First-principles data

Within transition-state theory on rev-vdW-DF2//r2SCAN+rVV10 (no better than guessing on published processes), the initial uptake of bis(cyclopentadienyl)ruthenium after the inhibitor butanethiol (100 Pa; a full layer wherever it stays) on uncovered TiN(100) vs. amorphous Si3N4 functionalized with NH2 at 4.3/nm² and NH at 4.3/nm² (precursor at 10 Pa) (remark: this method missed its lab check on sticking probabilities; first steps on ideal surfaces, not a film's selectivity; one patch of a glass that a learned potential made; the slab has a lower form; this approach missed its lab check on selectivity; uptake on TiN(100) is rough) is found to have a log₁₀(r(TiN(100))/r(Si3N4)), T = 150 °C of -45.8, a log₁₀(r(TiN(100))/r(Si3N4)), T = 250 °C of -36.9 and a log₁₀(r(TiN(100))/r(Si3N4)), T = 350 °C of -30.8.